Calculated properties

With DFT-r2SCAN, we obtain for v_Si (q = 0) in ErCoSi2 (space group Cmcm, orthorhombic) (Wyckoff position 4c at (0, 0.75, 0.25), Si-rich limit) a defect formation enthalpy ΔHf of 2.18 eV.

With DFT-HSE06, we obtain for NaCdVO4(1 1 0) surface (space group Cmcm, orthorhombic) (top layer a half layer of Cd, then O, from the bulk band edges) an IP of 7.16 eV.